DFT results

compound & symmetry & theory & atomic volume [Å^3/atom] \\
\hline
TlCrCl$_3$ & C222$_1$, No. 20 & r2SCAN+U & 25.4 \\